| crystal | space group | observed | theory | result |
|---|---|---|---|---|
| tau-boride Ti$_3$Co$_{20}$B$_6$ | - | Ti3Co20B6 (phase not stated): saturation moment per atom = 0.469 μB (4.2 K, at 1.8 T) | DFT (r2SCAN) | magnetic moment 0.81 μB/atom |
| VS | P-6m2 | - | DFT (r2SCAN) | permittivity at 633 nm (ε1) 6.7; permittivity at 633 nm (ε2) 21 |
| rhombohedral BaSrNiZn | #160 | - | r²SCAN+rVV10 | interband ε2 (0.5 eV) 81; interband ε2 (0.75 eV) 36; interband ε2 (1 eV) 21; interband ε2 (1.25 eV) 22; interband ε2 (1.5 eV) 20; interband ε2 (2 eV) 12 |
| rhombohedral Ag$_3$Bi$_3$GeS$_8$ | #166 | - | DFT (r2SCAN) | mean Bader basin volume (Ag) 18.9 Å³; mean Bader basin volume (Bi) 22.5 Å³; mean Bader basin volume (Ge) 11.5 Å³; mean Bader basin volume (S) 25.4 Å³ |
| hexagonal AlRhO$_3$ | #194 | - | DFT (r2SCAN) | electron density of states mass 4.7 m_e; effective density of conduction states at 300 K 2.5e+20 per cm³; distance to the next conduction band 0.12 eV; hole mass 7.9 m_e; hole density of states mass 18 m_e; effective density of valence states at 300 K 1.8e+21 per cm³ |
| orthorhombic LiRhGeO$_4$ | #74 | - | DFT (r2SCAN) | distance to the next valence band 0.00 eV |
| monoclinic K$_2$NbBr$_4$F$_2$ | #12 | - | r²SCAN+rVV10 | hole mass (at 2° from the normal to the ab plane) 11 m_e; hole mass (along b) 11 m_e |
| rhombohedral Rb$_2$Cu$_3$PdF$_{12}$ | #166 | - | DFT (r2SCAN) | volume 15.4 Å³/atom |